Simulation summary

Compound	Case	Functional	Remark	Result
low-cristobalite SiO2 (101) facet terminated by single silanols at 4.9/nm²	Sn atom (in C6H17N3Sn; bonded to 3 N, and to O of the surface) of the adsorbed product of the step O-Sn(NMe2)3* + H → O-Sn(NMe2)2(NMeCH2)* + H2 (earlier: Sn(NMe2)4 binds at O-H and loses NMe2 as HNMe2), coverage = 0.61/nm2	r2SCAN ΔSCF on r2SCAN+rVV10 geometries	not checked against measurements; the product may have lower forms; less sure, as electrons probably drifted into a level that the hole pulls down	core-level Sn 3d5/2 binding-energy shift (relative to Sn bonded to 4 N in gaseous Sn(NMe2)4) 1.18 eV; final-state (screening) part of the Sn 3d5/2 shift (relative to Sn bonded to 4 N in gaseous Sn(NMe2)4) -0.60 eV
tetragonal (P42/nmc) HfO2 doped with Y on 6.25% of the cation sites, with compensating vacancies on 1.56% and uncompensated vacancies on 3.12% of the O sites	cell and ions relaxed to zero stress, single Hf30Y2O61 SQS cell	HSE06 on r2SCAN+rVV10 geometries	the same calculation in r2SCAN+rVV10 missed its lab check; an electronic state is unsure	relative energy (polar Pca2_1 phase = 0) 22.5 meV per formula unit
2nd Si-N scission intermediate (Si nitride model cluster: Si(NH2)(OH)2-NHSiH3, etching species: HF2⁻, solvent: water)	3 further explicit waters, etchant at 1 mol/L, associative path; at this point: adduct	B3LYP-D4/C-PCM	-	Si-N bond distance (bond to the leaving group) 1.975 Å; length of the new Si-F bond 1.654 Å; angle of the new bond relative to the bond to the leaving group 87 deg
amorphous Al2O3 with 7.2×10¹⁴ OH/cm²	trimethylgallium adsorbed on a full inhibitor layer of (dimethylamino)trimethylsilane (bound by SiMe3(NMe2) + H* → SiC3H9* + C2H7N; 2.7 per nm²), 1.11 nm² supercell	transition-state theory on optB88-vdW//r2SCAN+rVV10	not checked against measurements; one patch of a glass that a learned potential made; the slab has a lower form; with estimated vibrations	Arrhenius activation energy of molecular desorption at 250 °C 0.65 eV; log10 of the first-order rate constant for molecular desorption in s⁻¹ at 150 °C 8.4; log10 of the first-order rate constant for molecular desorption in s⁻¹ at 250 °C 9.9; log10 of the first-order rate constant for molecular desorption in s⁻¹ at 350 °C 10.8